First-principles data

- Ta3In (space group P4/mmm, tetragonal), biaxial ε_∥ = -2.4%, (100) plane: PET-MAD-S 1.6 (machine-learned potential) energy relative to the unstrained cell 12.21 meV/atom, mean in-plane stress, positive in tension -4.541 GPa
- Zn2CdHgS3Se (space group Pm), +1.2% biaxial strain in the (001) plane: Stillinger-Weber (force field) energy relative to the unstrained cell 2.529 meV/atom, mean in-plane stress, positive in tension 1.443 GPa
- GaAlPAs (space group R3m), -3% uniaxial strain along [0001], other dimensions held: DFT (PBEsol) energy relative to the unstrained cell 10.10 meV/atom, uniaxial stress, positive in tension -4.912 GPa
- ZnO (space group P42/mnm), +2.4% uniaxial strain along [001]: DFT (r2SCAN) energy relative to the unstrained cell 2.560 meV/atom, uniaxial stress, positive in tension 2.552 GPa
- Ca2PF (space group Pmmn, orthorhombic), (001) biaxial strain, ε_∥ = +3%, ε_⊥ = 0: MACE-MPA-0 (machine-learned potential) energy relative to the unstrained cell 14.91 meV/atom, mean in-plane stress, positive in tension 3.462 GPa
- SrLa2SnO6 (space group R-3), -4.5% uniaxial strain along [11-20], other dimensions held: DFT (r2SCAN) energy relative to the unstrained cell 21.53 meV/atom, uniaxial stress, positive in tension -10.02 GPa
- β-tin (space group I4_1/amd, tetragonal), -1.5% [110] uniaxial strain: GFN1-xTB (tight binding) energy relative to the unstrained cell 1.299 meV/atom, uniaxial stress, positive in tension -1.107 GPa
- gahnite (zinc aluminate), -2.25% [110] uniaxial strain: rigid-ion Morse (force field) energy relative to the unstrained cell 3.772 meV/atom, uniaxial stress, positive in tension -5.841 GPa
- wurtzite gallium(III) phosphide, +1.6% [11-20] uniaxial strain: DFT-LDA energy relative to the unstrained cell 2.162 meV/atom, uniaxial stress, positive in tension 2.196 GPa
- InGaN2 (space group R-3m, rhombohedral), biaxial ε_∥ = -0.8%, (10-10) plane: PET-OMAD-S (machine-learned potential) energy relative to the unstrained cell 1.453 meV/atom, mean in-plane stress, positive in tension -2.642 GPa
- FeTaF6 (space group Fm-3m), +2% uniaxial strain along [001], other dimensions held: CHGNet 0.3.0 (machine-learned potential) energy relative to the unstrained cell 2.542 meV/atom, uniaxial stress, positive in tension 2.268 GPa
- HgGa4P4Se (space group R3m, rhombohedral), biaxial ε_∥ = +1.5%, (0001) plane: DFT (PBEsol) energy relative to the unstrained cell 4.653 meV/atom, mean in-plane stress, positive in tension 2.260 GPa
- Fe3Al (space group Fm-3m), +3.6% biaxial strain in the (111) plane, other dimensions held: PET-OMat-S (machine-learned potential) energy relative to the unstrained cell 30.65 meV/atom, mean in-plane stress, positive in tension 10.83 GPa
- BaMgPH (space group P63mc), -3% biaxial strain in the (0001) plane: DFT (PBEsol) energy relative to the unstrained cell 13.92 meV/atom, mean in-plane stress, positive in tension -3.381 GPa
- CdS (space group P42/mnm), -3.6% uniaxial strain along [110]: Stillinger-Weber (force field) energy relative to the unstrained cell 13.23 meV/atom, uniaxial stress, positive in tension -4.402 GPa
- Sr2Ge (distrontium germanide) (space group Fm-3m, cubic), -1% [111] uniaxial strain: DFT (PBEsol) energy relative to the unstrained cell 0.398 meV/atom, uniaxial stress, positive in tension -0.356 GPa
- AgInGa4S4Se4 (space group P-42m), +2.25% shear strain between [110] and [001]: DFT (r2SCAN) energy relative to the unstrained cell 0.702 meV/atom, shear stress 0.413 GPa
- InGa3P3As (space group R3m), -0.5% biaxial strain in the (0001) plane: rVV10 energy relative to the unstrained cell 0.574 meV/atom, mean in-plane stress, positive in tension -0.733 GPa
- HgZn2CdSSe3 (space group Cm, monoclinic), biaxial ε_∥ = -1.5%, (001) plane: DFT (PBEsol) energy relative to the unstrained cell 2.630 meV/atom, mean in-plane stress, positive in tension -1.165 GPa
- Co4N (space group Pm-3m), +2% uniaxial strain along [111]: PET-OMat-S (machine-learned potential) energy relative to the unstrained cell 2.664 meV/atom, uniaxial stress, positive in tension 4.185 GPa
- ilmenite-type LN (space group R-3, rhombohedral), +1.5% shear, axes [1-100] and [11-20]: PET-OMat-S (machine-learned potential) energy relative to the unstrained cell 0.405 meV/atom, shear stress 0.745 GPa
- SrCu2O2 (space group I41/amd), +1.6% uniaxial strain along [110]: r2SCAN+D4 energy relative to the unstrained cell 0.688 meV/atom, uniaxial stress, positive in tension 0.951 GPa
- ScTaO4 (scandium tantalate) (space group I-4m2, tetragonal), -0.75% [001] uniaxial strain: DFT (PBEsol) energy relative to the unstrained cell 0.369 meV/atom, uniaxial stress, positive in tension -0.961 GPa
- BaCaAg2As2 (space group P-3m1, trigonal), (11-20) biaxial strain, ε_∥ = +2%, ε_⊥ = 0: DFT (r2SCAN) energy relative to the unstrained cell 7.462 meV/atom, mean in-plane stress, positive in tension 2.280 GPa
- MoN2 (molybdenum dinitride) (space group P6_3/mmc, hexagonal), +0.8% [1-100] uniaxial strain: DFT (r2SCAN) energy relative to the unstrained cell 0.777 meV/atom, uniaxial stress, positive in tension 3.576 GPa
- wurtzite ZnTe (space group P63mc), +0.75% biaxial strain in the (10-10) plane: DFT (PBEsol) energy relative to the unstrained cell 0.917 meV/atom, mean in-plane stress, positive in tension 0.696 GPa
- Pb3SnO6 (space group R-3, rhombohedral), uniaxially strained by +2% along [11-20], zero transverse strain: r2SCAN+rVV10 energy relative to the unstrained cell 3.595 meV/atom, uniaxial stress, positive in tension 3.992 GPa
- rhombohedral bismuth(III) telluride, -1.2% [1-100] uniaxial strain: GFN1-xTB (tight binding) energy relative to the unstrained cell 0.368 meV/atom, uniaxial stress, positive in tension -0.318 GPa
- AlN (aluminum nitride) (space group F-43m, cubic), biaxial ε_∥ = -1%, (001) plane: optB88-vdW energy relative to the unstrained cell 1.825 meV/atom, mean in-plane stress, positive in tension -2.817 GPa
- Ga4Te3Se (space group P3m1, trigonal), +0.75% shear, axes [0001] and [11-20]: MACE-MPA-0+D3(BJ) (machine-learned potential) energy relative to the unstrained cell 0.071 meV/atom, shear stress 0.108 GPa
- SrRuO3 (space group I4/mcm), +1% biaxial strain in the (110) plane: PET-OMat-S (machine-learned potential) energy relative to the unstrained cell 2.470 meV/atom, mean in-plane stress, positive in tension 3.093 GPa
- InGaSe2 (space group P3m1, trigonal), +4.5% shear, axes [11-20] and [0001]: r2SCAN+rVV10 energy relative to the unstrained cell 1.516 meV/atom, shear stress 0.364 GPa